delafossite CuInO2 [R-3m] (+1.2% shear strain between [0001] and [1-100]) was studied in r²SCAN, where its computed bandgap energy equals 0.68 eV.

ZrCdIn2 [P4/mmm, No. 123] was studied in HSE, where its computed bandgap energy equals 0.00 eV.

Within GGA-PBEsol, Mn5Si [Cmmm] (at 4 GPa) is found to have a computed bandgap energy of 0.00 eV.

Within EV93, Ba3SrTa2O9 [P-3m1, No. 164] (+2% biaxial (0001) strain at constant perpendicular cell length) is found to have a computed bandgap energy of 3.62 eV.

Within r²SCAN, Ta2Ni3Ir [R-3m] (on the lattice of Ta2CoNi3) is found to have a computed bandgap energy of 0.00 eV.

Within GGA-PBEsol, ScAl5N6 [P-4m2, No. 115] ((110) biaxial strain, ε = +1.6%) is found to have a computed bandgap energy of 2.54 eV.

half-Heusler ZrNiGe [F-43m, No. 216] ((001) biaxial strain, ε = +3%) was studied in DD-RSH-CAM, where its computed bandgap energy equals 0.24 eV.

As measured, NbCo2 (Fd-3m) has a band gap of 0 eV (MgCu2 type, a metal, no gap). C15 NbCo2 [Fd-3m] was studied in HSE12, where its computed bandgap energy equals 0.00 eV.

MgAc2O4 [I4/mmm, No. 139] was studied in HSE, where its computed bandgap energy equals 3.86 eV.

CuYS2 [Pnma, No. 62] was studied in HISS, where its computed bandgap energy equals 2.29 eV.

CoPdNi4 [P3m1, No. 156] (uniaxially strained by +2.4% along [11-20]) was studied in SCAN+rVV10, where its computed bandgap energy equals 0.00 eV.

In the lab, TlInTe2 (I4/mcm) shows a band gap of 0.86 eV (indirect). Within WC, TlInTe2 [I-4m2, No. 119] is found to have a computed bandgap energy of 0.28 eV.

Y4N2Br3Cl3 [Cm] was studied in DD-RSH-CAM+SOC, where its computed bandgap energy equals 4.10 eV.

Fe2Ga2S5 [P-3m1] (+1.2% uniaxial strain along [11-20]) was studied in HSE (remark: not the ground state), where its computed bandgap energy equals 1.60 eV.

Mg2LaCu2 [I4/mmm, No. 139] (at the lattice parameters of Mg2LaPt2) was studied in HSE, where its computed bandgap energy equals 0.00 eV.

Within r2SCAN+D4, Ba2ZnH6 [P-3m1, No. 164] is found to have a computed bandgap energy of 1.98 eV.